1. Fe2Co3Pd2 in C2/m: r²SCAN total magnetic moment per atom 1.71 μB/atom
2. hexagonal AlCo3 in P-6m2: OFR2 total magnetic moment per atom 1.06 μB/atom
3. NiVO4 in C2/c, (110) surface, 4.5 Å film: BLYP total magnetic moment per atom 0.16 μB/atom
4. cubic CrIr3 in Pm-3m: GGA-PBEsol total magnetic moment per atom 0.30 μB/atom
5. Mn7As2P2 in Amm2: GGA-PBEsol total magnetic moment per atom 1.13 μB/atom
6. trigonal Co4CuNi(11-20) surface in P3m1, 3.7 Å thick film: r²SCAN total magnetic moment per atom 1.46 μB/atom
7. monoclinic RbSe2Ti(001) surface in C2/c, 11.0 Å thick film: GGA-PBEsol total magnetic moment per atom 0.25 μB/atom
8. tetragonal CoTi4Zr(110) surface in P4/mmm, 8.4 Å thick film: r²SCAN (remark: doubtful) total magnetic moment per atom 0.01 μB/atom
9. YCoSb2 in P4/nmm, (101) surface, 7.8 Å film: HSEsol total magnetic moment per atom 0.42 μB/atom
10. monoclinic Fe6Ni2Pt in C2/m: HSE total magnetic moment per atom 2.19 μB/atom
11. cubic Ba2CaO6Ru(110) surface in Fm-3m, 11.7 Å thick film: GGA-PBEsol (remark: not the ground state) total magnetic moment per atom 0.20 μB/atom
12. monoclinic CoMnNi2Pt2(001) surface in P2/m, 12.7 Å thick film: r²SCAN total magnetic moment per atom 1.35 μB/atom
13. monoclinic F4LiMn in P2_1/c: r²SCAN total magnetic moment per atom 0.67 μB/atom
14. hexagonal AmCl3 in P6_3/m: HSE03 total magnetic moment per atom 1.50 μB/atom
15. Hf2VS4Te2 in C2/m: PBEsol+SOC total magnetic moment per atom 0.17 μB/atom
16. trigonal As2CoO6(11-20) surface in P-31m, 9.6 Å thick film: GGA-PBEsol (remark: not the ground state) total magnetic moment per atom 0.33 μB/atom
17. cubic GeMnRhTi(110) surface in F-43m, 8.4 Å thick film: BEEF-vdW total magnetic moment per atom 0.30 μB/atom
18. rhombohedral CoW(11-20) surface in R-3m, 8.0 Å thick film: r²SCAN total magnetic moment per atom 0.74 μB/atom
19. hexagonal GdPdTl(10-10) surface in P-62m, 6.7 Å thick film: HISS total magnetic moment per atom 2.60 μB/atom
20. tetragonal AlBCo4 in I422: r²SCAN total magnetic moment per atom 0.94 μB/atom
21. rhombohedral AgAl4Co2(11-20) surface in R-3m, 4.2 Å thick film: PBEsol+SOC total magnetic moment per atom 0.27 μB/atom
22. trigonal CoCu2Ni2(0001) surface in P-3m1, 10.2 Å thick film: HSE (remark: doubtful: the cells may be in different spin or electronic states, so their differences needn't come from the stated change) total magnetic moment per atom 0.64 μB/atom
23. tetragonal Ga4MnRu5 in P4/mmm: GGA-PBEsol total magnetic moment per atom 0.22 μB/atom
24. cubic Ba2LiO6Ru(110) surface in Fm-3m, 11.3 Å thick film: r2SCAN+D3(BJ)-ATM total magnetic moment per atom 0.10 μB/atom